## alpha-gallium oxide [#167], erbium substituting for gallium
DD-RSH-CAM results
remark: this charge state isn't settled
shortest Er–O bond length, q = +2: 2.05 Å
off-center distance of the Er dopant, charge state +2: 0.36 Å
shortest Er–O bond length, q = +1: 2.08 Å
off-center distance of the Er dopant, charge state +1: 0.24 Å
shortest Er–O bond length, q = 0: 2.11 Å
off-center distance of the Er dopant, charge state 0: 0.18 Å